Computed values

crystal  symmetry  case  theory  remark  result  observed
InAg7O4  R-3m  -  DFT (PBEsol)  -  hole effective mass mh* harmonically averaged over directions 0.308 m₀  -
Zr2RhAuSn2  No. 160  -  DFT (PBE)  doubtful  hole effective mass mh* harmonically averaged over directions 0.597 m₀  -
ScInN2  No. 156  -  r2SCAN meta-GGA  doubtful  hole effective mass mh* harmonically averaged over directions 0.574 m₀  -
6H-SiC  No. 186  (0001)-plane biaxial strain: +4.5%  GFN1-xTB (tight binding)  -  hole effective mass mh* harmonically averaged over directions 0.758 m₀; E_strain 64.20 meV atom⁻¹; ⟨σ∥⟩ (tension positive) 18.72 GPa  unstrained SiC (6H, P63mc): hole mass = 1 m_e
Mo2SSe3  No. 156  +2% biaxial strain in (0001), no Poisson relaxation  DFT-LDA  -  hole effective mass mh* harmonically averaged over directions 0.837 m₀; E_strain 11.95 meV atom⁻¹; ⟨σ∥⟩ (tension positive) 4.841 GPa  -
MgZn3Te4  P3m1  -  DFT (PBEsol)  -  hole effective mass mh* harmonically averaged over directions 0.232 m₀  -
Ga4Se3Te3  -  freestanding sheet  r2SCAN meta-GGA  -  hole effective mass mh* harmonically averaged over directions 0.206 m₀  -
In2GaAlP4  No. 156  -  DFT (PBE)  -  hole effective mass mh* harmonically averaged over directions 0.230 m₀  -
Cu2InAlO4  No. 164  -  DFT (PBE)  doubtful  hole effective mass mh* harmonically averaged over directions 3.372 m₀  -
YPtSb  No. 216  (001)-plane biaxial strain: -2%  DFT (PBEsol)  -  hole effective mass mh* harmonically averaged over directions 0.113 m₀; E_strain 11.48 meV atom⁻¹; ⟨σ∥⟩ (tension positive) -4.050 GPa  -
TaVO5  No. 8  [100] axis strained uniaxially by +1.5%  DFT (PBE)  -  hole effective mass mh* harmonically averaged over directions 2.224 m₀  -
SnGeO4  No. 82  keeping the SnSiO4 lattice  revPBE  doubtful  hole effective mass mh* harmonically averaged over directions 5.385 m₀  -